1. low-density a-InGaZnO$_4$ model with ρ = 5.24 g·cm⁻³, O atom (neighbours Zn at 1.97 Å (which has 4 O), Zn at 2.05 Å (4 O), In at 2.09 Å (5 O), Zn at 2.13 Å (4 O); 3.0 Å from the defect) at an O vacancy holding two H (charge 0; as two H on metals; the missing O was bonded to 1 In, 1 Ga and 1 Zn; nearest metals Ga at 1.7 Å, Zn at 1.8 Å, In at 2.7 Å, Zn at 2.8 Å and In at 3.5 Å): r2SCAN ΔSCF (remark: not checked against measurements; a learned potential made the glass) core-level O 1s binding-energy shift (relative to its element's mean in the defect-free film) -0.17 eV